We ran r2SCAN with HSE06 band edges on the Ga_i defect in Cr2GaO8Rb [C2/m] and found that its classical barrier for nonradiative hole capture in charge state +1 is 0.08 eV.

We ran r2SCAN with HSE06 band edges on the Ti_Pb defect in macedonite (O3PbTi) (remark: further charges may be stable) and found that its classical barrier for nonradiative hole capture in charge state +1 is 0.27 eV.

We ran r2SCAN with HSE06 band edges on the Ge_As defect in Al2As2Ga2O9 [Pbam] and found that its classical energy barrier to non-radiative electron capture by the defect in charge state 0 is 0.34 eV.

When Bi on In's site in BiInO3 [Pna21] is calculated with r2SCAN with HSE06 band edges (remark: further charges may be stable), the classical energy barrier to non-radiative electron capture by the defect in charge state +2 is 0.61 eV.

When the V_O defect in GaNbO4 [C2/m] (on the 4i (0.14, 0, 0.02) site) is calculated with r2SCAN with HSE06 band edges, the classical barrier for nonradiative hole capture in charge state 0 is 0.29 eV.

When the Ge_i defect in GeO5Sr3 [P4/ncc] is calculated with r2SCAN with HSE06 band edges (remark: further charges may be stable), the classical barrier for nonradiative hole capture in charge state 0 is 0.27 eV.

We ran r2SCAN with HSE06 band edges on Nb on Hf's site in Sr6CaHf(BO3)6 [R-3] (remark: further charges may be stable) and found that its classical barrier for nonradiative hole capture in charge state 0 is 1.23 eV.

We ran r2SCAN with HSE06 band edges on the Co_Mg defect in wolframite-type MgMoO4 [P2/c] (remark: further charges may be stable) and found that its classical energy barrier to non-radiative electron capture by the defect in charge state +1 is 0.62 eV.

We ran r2SCAN with HSE06 band edges on the Co_Ba defect in rhombohedral BaO3Ti and found that its classical energy barrier to non-radiative electron capture by the defect in charge state +1 is 0.48 eV and its peak emission energy Eem for electron capture at charge +1 (if radiative) is 1.34 eV.

When interstitial O in β-HfMo2O8 [C2/c] is calculated with r2SCAN with HSE06 band edges, the classical energy barrier to non-radiative electron capture by the defect in charge state +2 is 0.27 eV.

We ran r2SCAN with HSE06 band edges on interstitial Ge in CaGeO3 perovskite [Pnma] (remark: further charges may be stable) and found that its classical barrier for nonradiative hole capture in charge state +2 is 0.22 eV.

We ran r2SCAN with HSE06 band edges on interstitial O in BaNb2O6 [Pbam] and found that its classical energy barrier to non-radiative electron capture by the defect in charge state -1 is 0.14 eV.